LDA run on hexagonal Ta2NbN3 (space group #174), neutral missing Ta atom (6-fold site), 36-atom cell, from the pure elements finished: formation energy = 4.64 eV
HSE06@PBE run on monoclinic ZrGeO4 (space group #12), (100) slab, 16.9 Å film finished: theoretical band gap = 5.26 eV